Computed values

C₁₄H₁₄F₂N₂NiO₁₀S₂ [P-1, triclinic]
functional: r2SCAN+rVV10
magnetic moment at the Ni site: 1.67 μ_B

TiCo5 [Cmmm]
functional: r2SCAN meta-GGA
magnetic moment at the Ti site: -0.63 μ_B

Co₂Ir₂Ni₅ [P-1, triclinic]
functional: r2SCAN meta-GGA
magnetic moment at the Co site: 2.00 μ_B
magnetic moment at the Ir site: 0.54 μ_B

MnZn3 [P63/mmc]
functional: r2SCAN meta-GGA
magnetic moment at the Mn site: 3.71 μ_B
magnetic moment at the Zn site: -0.05 μ_B
experiment: MnZn3 (α): ordered moment 2.5 μB (for Mn, neutron diffraction)

Na2MnUSe4 [P2/m]
functional: r2SCAN meta-GGA
magnetic moment at the Mn site: 4.47 μ_B
magnetic moment at the U site: 2.06 μ_B

K2NbF6 [P42/mnm]
functional: r2SCAN meta-GGA
magnetic moment at the Nb site: 0.47 μ_B

B₂Fe₁₃Y₃ [P6/mmm, hexagonal]
functional: r2SCAN meta-GGA
magnetic moment at the B site: -0.20 μ_B

C₈H₁₈Cl₃FeN₂O₆ [C2, monoclinic]
functional: r2SCAN+U+rVV10
magnetic moment at the Fe site: 4.00 μ_B

AgGaSc [P-6m2, hexagonal]
functional: r2SCAN meta-GGA
magnetic moment at the Sc site: 0.17 μ_B

Ge₂NbTaY₂ [P-4m2, tetragonal]
functional: r2SCAN meta-GGA
magnetic moment at the Y site: 0.23 μ_B
magnetic moment at the Ta site: 0.05 μ_B
magnetic moment at the Nb site: 0.06 μ_B

BaCr₂InO₈ [P-3, trigonal]
functional: r2SCAN+U
magnetic moment at the Cr site: 0.43 μ_B

KMnO₈Tc₂ [P-3m1, trigonal]
functional: r2SCAN meta-GGA
magnetic moment at the Mn site: 3.92 μ_B
magnetic moment at the Tc site: -0.11 μ_B

NpPdS₃Sr [P2₁/m, monoclinic]
functional: r2SCAN meta-GGA
magnetic moment at the Pd site: -0.03 μ_B
magnetic moment at the Np site: 3.30 μ_B

Ag₂Cl₆TlV [P1, triclinic]
functional: r2SCAN+U+rVV10
magnetic moment at the V site: 1.77 μ_B

GeRuV [P-3m1, trigonal]
functional: r2SCAN meta-GGA
magnetic moment at the Ru site: 0.04 μ_B

F₆InMo [R-3, rhombohedral]
functional: r2SCAN+U
magnetic moment at the Mo site: 1.77 μ_B